- SrAl2HfO6 (strontium aluminum hafnium oxide) (R32), at 8 GPa: rVV10 (remark: doubtful) hole eff. mass (directional harmonic avg.) 1.133 m_0
- S2 Se2 Sn1 Zr1 (P3m1): PBE+D3(BJ) hole eff. mass (directional harmonic avg.) 0.324 m_0
- MgZnSnO4 (magnesium zinc tin oxide) (Imma), at 6 GPa: GLLB-SC (remark: doubtful) hole eff. mass (directional harmonic avg.) 1.886 m_0
- PbSnF2Br2 (P4mm), on the lattice of PbSnF2Cl2: DFT (PBE) hole eff. mass (directional harmonic avg.) 1.345 m_0
- Na6AsPS4Se4 (P1), -0.5% biaxial strain in the (001) plane: DFT (PBEsol) hole eff. mass (directional harmonic avg.) 0.818 m_0, E_strain 0.295 meV/atom, direction-averaged in-plane stress σ_ip (positive for tension) -0.222 GPa
- Ba3ZrTi2O9 (barium zirconium titanium oxide) (P4/mmm): DFT (LDA) (remark: doubtful) hole eff. mass (directional harmonic avg.) 1.181 m_0
- SO2 (sulphur dioxide) (P41212): r2SCAN+D3(BJ) hole eff. mass (directional harmonic avg.) 2.265 m_0
- GaAlSb2 (R3m): WC hole eff. mass (directional harmonic avg.) 0.080 m_0
- Ag2BiO3 (silver bismuth oxide) (Pc), +3.38% shear strain between [100] and [010]: DFT (PBEsol) (remark: doubtful: it relaxed to a cell whose proportions differ from the given one's by over 8%) hole eff. mass (directional harmonic avg.) 1.307 m_0, E_strain 1.037 meV/atom, shear stress 0.657 GPa
- ordered Ge0.2Si0.8C (Cm): DFT (PBE) hole eff. mass (directional harmonic avg.) 0.467 m_0
- Ca3HfTi2O9 (calcium hafnium titanium oxide) (P-3m1): DFT (r2SCAN) hole eff. mass (directional harmonic avg.) 1.286 m_0
- ordered ZnGe0.5Si0.5N2 (P21), -3% biaxial strain in the (001) plane: DFT (PBEsol) (remark: doubtful) hole eff. mass (directional harmonic avg.) 0.769 m_0
- β-TaNO (P21/c), -2.4% uniaxial strain along [001]: DFT (r2SCAN) (remark: doubtful) hole eff. mass (directional harmonic avg.) 1.239 m_0
- O7 Si1 Sn1 Y2 (Cm), on the lattice of Y2GeSiO7: DFT (r2SCAN) hole eff. mass (directional harmonic avg.) 3.799 m_0
- Al1 B2 N3 (Cmc21), -1.6% biaxial strain in the (010) plane: DFT (PBE) (remark: doubtful) hole eff. mass (directional harmonic avg.) 1.124 m_0
- Sc3Al2GaN6 (scandium aluminum gallium nitride) (Pmm2), on the lattice of Sc3Al2InN6: DFT (PBEsol) hole eff. mass (directional harmonic avg.) 0.436 m_0
- ordered GeS0.5Se0.25Te0.25 (Pm): rev-vdW-DF2 hole eff. mass (directional harmonic avg.) 0.687 m_0
- Cs2S3 (Cmc21): PBE+D3 hole eff. mass (directional harmonic avg.) 3.547 m_0
- Mn2SnMoO7 (manganese tin molybdenum oxide) (Cm), +2% biaxial strain in the (001) plane, other dimensions held: DFT (LDA) (remark: doubtful) hole eff. mass (directional harmonic avg.) 1.819 m_0
- TiSi2O6 (C2): RPBE hole eff. mass (directional harmonic avg.) 2.886 m_0
- ordered Mg0.25Zn0.75O (P3m1), +1.6% biaxial strain in the (0001) plane: PBEsol+D3 hole eff. mass (directional harmonic avg.) 0.648 m_0, E_strain 3.206 meV/atom, direction-averaged in-plane stress σ_ip (positive for tension) 2.558 GPa
- Mg2HfPbO6 (magnesium hafnium lead oxide) (Amm2): DFT (PBEsol) (remark: doubtful) hole eff. mass (directional harmonic avg.) 0.992 m_0
- Ag1 B1 P2 S6, nanosheet, -0.75% biaxial strain in its plane: DFT (PBE) hole eff. mass (directional harmonic avg.) 0.851 m_0, E_strain 0.765 meV/atom, average in-plane stress (tensile positive) -0.490 N/m
- Sc2AlN3 (scandium aluminum nitride) (R3), on the lattice of In2AlN3: DFT (PBEsol) hole eff. mass (directional harmonic avg.) 2.851 m_0
- LiNbO3-type zinc metagermanate (R3c), -2% biaxial strain in the (10-10) plane: DFT (PBE) hole eff. mass (directional harmonic avg.) 2.778 m_0, E_strain 9.129 meV/atom, direction-averaged in-plane stress σ_ip (positive for tension) -7.302 GPa
- In8P5As3 (Pm): r2SCAN+rVV10 hole eff. mass (directional harmonic avg.) 0.108 m_0
- TaNbO5 (Pmn21): DFT (LDA) hole eff. mass (directional harmonic avg.) 2.199 m_0
- K2SnBr6 (potassium hexabromostannate) (Fm-3m), at 2 GPa: DFT (PBE) (remark: doubtful) hole eff. mass (directional harmonic avg.) 0.989 m_0
- ordered W0.75Mo0.25O3 (I4mm), +1.5% biaxial strain in the (100) plane, other dimensions held: DFT (PBEsol) (remark: doubtful) hole eff. mass (directional harmonic avg.) 1.814 m_0
- LaPbAlTiO6 (P4/nmm): AM05 hole eff. mass (directional harmonic avg.) 0.957 m_0
- MgNiO2 (C2/m): DFT (PBEsol) (remark: not the ground state; doubtful) hole eff. mass (directional harmonic avg.) 2.076 m_0
- InSc3O6 (R-3): DFT (PBEsol) (remark: doubtful) hole eff. mass (directional harmonic avg.) 1.642 m_0